DFT results

Crystal & Space group & Method & ε′(633 nm) & Absorptive part ε2 of the complex permittivity for 633 nm light \\
\hline
intermetallic Sc4Rh5Cu & P4/mmm & r2SCAN & -4.1 & 13 \\
Co2Ca2SiC & Immm & r2SCAN & 1.1 & 11 \\
Y8Ge3TeSe4 & R-3m & r²SCAN+rVV10 & 5.5 & 9.7 \\
intermetallic In7Sn5 & Pmm2 & r2SCAN & -42 & 22 \\
intermetallic NiAu3 & I4/mmm & r2SCAN & -7.6 & 19 \\
intermetallic Sr2RhIrIn4 & Amm2 & r2SCAN & -3.7 & 11 \\
Sr2Cu4AgGe3 & P-4m2 & r2SCAN & -6.4 & 13 \\
intermetallic Ni3Zn & Pm-3m & r2SCAN & -12 & 20 \\
YSc2AuO & P4/mmm & r2SCAN & 3.0 & 18 \\
nickel ruthenium copper silicide (NiRuCuSi) & F-43m & r2SCAN & -4.4 & 17 \\
intermetallic La3Au3Zn8 & C2/m & r2SCAN & -7.3 & 22 \\
barium zinc tantalum oxide (Ba2ZnTaO6) & Fm-3m & r2SCAN & 0.97 & 0.29 \\
Sn5AsSe4 & I4/m & r²SCAN+rVV10 & 17 & 46 \\
intermetallic WCo5 & P-62m & r2SCAN & 5.6 & 31 \\
intermetallic Ti2RuPd & P4/mmm & r2SCAN & 5.2 & 17 \\
ZnLaAsN & R3m & r2SCAN & -1.0 & 3.6 \\
Ca3Rh8B6 & Fmmm & r2SCAN & 2.0 & 16 \\
intermetallic Zr3Rh2IrAl3 & P-62m & r2SCAN & 1.3 & 24 \\
zirconium palladium nitride (Zr4Pd2N) & Fd-3m & r2SCAN & -1.2 & 16 \\
NiRh4 & Immm & r2SCAN & -35 & 32 \\
platinum gold telluride (Pt3Au3Te8) & R-3m & r²SCAN+rVV10 & 1.3 & 15 \\
Cu4Y3B4C3 & I4/mmm & r2SCAN & 0.02 & 12 \\
intermetallic MoPt2 & I4/mmm & r2SCAN & -13 & 28 \\
intermetallic Ga2Al2Sn & P4/mbm & r2SCAN & -58 & 18 \\
Ag3Zn2In2 & P-1 & r2SCAN & -24 & 24 \\
LaMg3Pd2 & C2/m & r2SCAN & -12 & 11 \\
intermetallic La2Rh2In3 & C2/m & r2SCAN & 4.5 & 19 \\
ScCu2Bi2O4S2 & I4/mmm & r²SCAN+rVV10 & 7.3 & 0.67 \\
MgZn7 & Fm-3m & r2SCAN & -35 & 8.8 \\
intermetallic ScPtZn4 & Pmma & r2SCAN & -4.5 & 20 \\
intermetallic Sc4Rh3Au & P4/mmm & r2SCAN & -5.9 & 8.2 \\
intermetallic Ca2Cu2Zn3 & C2/m & r2SCAN & -11 & 8.7 \\